formula, symmetry, case, method, lower F vibrational frequency ħω normal to the jump path in a rigid host lattice [meV], "ħω of F (stiffer of two modes perpendicular to the path, fixed host) [meV]"
hafnium diboride, P6/mmm, "F diffusing interstitially, at the top of the highest barrier on the 3D diffusion pathway, 2 B neighboring F", r²SCAN, 47, 85